DFT results

When BeMgS₂ in Cm is calculated with r2SCAN, the compression modulus is 75 GPa.
When SrRuB₂O₆ in R3̄ is calculated with r2SCAN, the compression modulus is 123 GPa.